S2 Se2 Si1 Sn1 [C2], +4.5% biaxial strain in (001), no Poisson relaxation | optB88-vdW | calculated direct gap Eg,dir 1.750 eV
Ag1 Al1 As2 P2 [C2], under an applied pressure of 1 GPa | r2SCAN | calculated direct gap Eg,dir 1.436 eV
paraelectric lithium niobate, (0001) plane strained biaxially by +1.5% | HSE06@PBE | calculated direct gap Eg,dir 4.611 eV [expt.: unstrained LiNbO3 (R3c): smallest direct gap = 3.8 eV (single crystal, optical absorption)]
Br1 Ge2 P1, free-standing 2D crystal, biaxial in-plane strain ε = -2.4% | HSE06 | calculated direct gap Eg,dir 1.927 eV